First-principles data

At the CCSD(T)//ωB97X-D3(BJ) level, the gas-phase dissociative electron attachment e⁻ + HfCpBr → HfCp⁻ + Br (remark: not checked against measurements; a ground state's spin is unsure; spin-contaminated) shows a thermodynamic energy threshold E_thr at 0 K of 4.26 eV.
At the PBE0-D3(BJ)//ωB97X-D3(BJ) level, the ion-pair process e⁻ + GaH2(NH3) → [GaH2]⁻ + [NH3]⁺ + e⁻ (gas phase) (remark: not checked against measurements) shows a thermodynamic energy threshold E_thr at 0 K of 9.61 eV.
According to ωB97M-V//ωB97X-D3(BJ), the gas-phase electron-impact dissociative ionization MgBr(OH) + e⁻ → Br⁺ + Mg(OH) + 2e⁻ (remark: not checked against measurements) has a thermodynamic energy threshold E_thr at 0 K of 15.90 eV.
At the r2SCAN-D4//ωB97X-D3(BJ) level, electron-impact ion-pair formation from gas-phase InF2Br giving InF2⁺ and Br⁻ (remark: not checked against measurements) shows a thermodynamic energy threshold E_thr at 0 K of 8.86 eV.
According to r2SCAN-D4//ωB97X-D3(BJ), dissociative electron capture by gaseous VOCl to give VO⁻ and atomic chlorine (remark: not checked against measurements) has a thermodynamic energy threshold E_thr at 0 K of 3.42 eV.
At the r2SCAN-D4//ωB97X-D3(BJ) level, the gas-phase dissociative ionization e⁻ + MgH(tBu) → MgH⁺ + tBu + 2 e⁻ (remark: not checked against measurements) shows a thermodynamic energy threshold E_thr at 0 K of 8.77 eV.
According to B2GP-PLYP-D3(BJ)//ωB97X-D3(BJ), the gas-phase dissociative electron attachment e⁻ + CF2=CH → CF2⁻ + CH (parent molecule: 2,2-difluorovinyl radical) (remark: not checked against measurements) has a thermodynamic energy threshold E_thr at 0 K of 4.69 eV.
At the r2SCAN-D4//ωB97X-D3(BJ) level, the gas-phase dipolar dissociation e⁻ + Ni(OAc) → Ni⁺ + OAc⁻ + e⁻ (remark: not checked against measurements) shows a thermodynamic energy threshold E_thr at 0 K of 9.11 eV.